First-principles data

- triclinic barium thulium cobalt oxide BaTmCo$_4$O$_7$ [P1, triclinic]: r2SCAN+U+rVV10 crystallographic density D$_x$ 6.30 g/cc, energy relative to competing phases 22 meV/atom
- tetragonal ordered Ba$_{0.5}$Ca$_{0.5}$Cl$_2$ [I4$_1$/a, tetragonal]: DFT-HSE06 theoretical band gap E$_g$ 6.80 eV
- tetragonal lanthanum terbium selenide LaTb$_2$Se$_4$ [I$\bar{4}$2d, tetragonal]: r2SCAN+rVV10 (remark: 4f moments left out) magnetic moment 0.00 μB/atom
- monoclinic intermetallic Mg$_2$Cd$_5$In$_5$ [C2/m, monoclinic]: DFT-r2SCAN magnetic moment 0.00 μB/atom
- monoclinic BeGeSbP [Cc, monoclinic], temperature: 300, grain: 2: Boltzmann equation in r2SCAN average κ$_L$ at 300 K (BTE, r2SCAN) 31.75 W/m·K, lattice thermal conductivity along the least conductive direction at 300 K (BTE, r2SCAN) 30.54 W/m·K, ratio of largest to smallest principal lattice thermal conductivity at 300 K from the phonon Boltzmann equation at the r²SCAN level 1.11, r2SCAN Boltzmann-equation mean phonon linewidth relative to frequency at 300 K 0.37 %, relative coherence contribution to the lattice thermal conductivity at 300 K (BTE, r2SCAN) 0.08 %, direction-averaged κ$_L$ (r2SCAN, phonon BTE, 300 K, grain size 2 nm) 0.720 W/m·K
- ErNiSn [Pnma]: DFT-r2SCAN crystallographic density D$_x$ 9.71 g/cc, energy relative to competing phases -45 meV/atom, DOS at the Fermi level 0.50 per eV per atom
- tetragonal iron boride Fe$_5$B$_3$ [I4/mcm, tetragonal]: DFT-r2SCAN crystallographic density D$_x$ 7.22 g/cc, energy relative to competing phases 12 meV/atom, atomisation energy per atom 5.48 eV/atom, DOS at the Fermi level 0.46 per eV per atom
- monoclinic zinc beryllium selenide ZnBe$_2$Se$_3$ [Cc, monoclinic]: DFT-r2SCAN aa component of the lattice thermal conductivity tensor at 300 K (BTE with r2SCAN force constants) 20.16 W/m·K, κ$_{ph}$(300 K) parallel to b from the Peierls–Boltzmann equation at the r²SCAN level 17.58 W/m·K, r2SCAN BTE lattice thermal conductivity along c at 300 K 20.32 W/m·K, κ-weighted median phonon MFP (r2SCAN, BTE, 300 K) 203.4 nm, isotopically pure average lattice thermal conductivity at 300 K (r2SCAN, BTE) 20.97 W/m·K, proportion of heat-carrying phonon scattering due to four-phonon interactions in an r2SCAN BTE calculation at 300 K 5.9 %
- tetragonal intermetallic NaTl$_2$Pb [I4/mmm, tetragonal]: Eliashberg theory (on r2SCAN's linear response, with PBEsol's spin-orbit correction) clean-limit coherence length (r2SCAN, with any SOC correction) 153 nm, product λ⟨ω²⟩ of EPC constant and mean square phonon frequency 28.7 meV², r2SCAN logarithmically averaged phonon energy ħω_log, with the spin-orbit coupling correction if any 4.0 meV
- triclinic scandium zirconium oxide Sc$_4$Zr$_3$O$_{12}$ [P$\bar{1}$, triclinic]: DD-RSH-CAM with spin-orbit coupling theoretical DD-RSH-CAM minimum direct gap minus fundamental gap 0.06 eV
- η-Ni$_3$Ti: DFT-r2SCAN crystallographic density D$_x$ 8.18 g/cc, energy relative to competing phases -98 meV/atom, atomisation energy per atom 5.11 eV/atom, DOS at the Fermi level 0.17 per eV per atom
- YPt8As2 [C2/m]: DFT-r2SCAN formation enthalpy -0.54 eV/atom
- monoclinic potassium thorium telluride K$_2$ThTe$_3$ [C2/m, monoclinic]: DFT-r2SCAN aa component of the lattice thermal conductivity tensor at 300 K (BTE with r2SCAN force constants) 1.38 W/m·K, κ$_{ph}$(300 K) parallel to b from the Peierls–Boltzmann equation at the r²SCAN level 1.09 W/m·K, r2SCAN BTE lattice thermal conductivity along c at 300 K 0.78 W/m·K, κ-weighted median phonon MFP (r2SCAN, BTE, 300 K) 18.5 nm, isotopically pure average lattice thermal conductivity at 300 K (r2SCAN, BTE) 1.06 W/m·K, proportion of heat-carrying phonon scattering due to four-phonon interactions in an r2SCAN BTE calculation at 300 K 10.7 %
- tetragonal intermetallic Cu$_5$Ag [P4/mmm, tetragonal], (110)-oriented surface: DFT-r2SCAN surface formation energy 1.45 J/m^2
- monoclinic hafnium zirconium carbide Hf$_2$ZrC$_2$ [C2/m, monoclinic]: DFT-r2SCAN formation enthalpy -0.92 eV/atom
- orthorhombic indium molybdenum oxide InMoO$_4$ [Cmmm, orthorhombic]: Boltzmann equation in r2SCAN+U coherence fraction κ$_C$/κ$_L$ at 300 K (r2SCAN+U, BTE) 2.35 %, mean fractional linewidth ⟨Γ/ω⟩ at T = 300 K from the r2SCAN+U phonon Boltzmann equation 2.32 %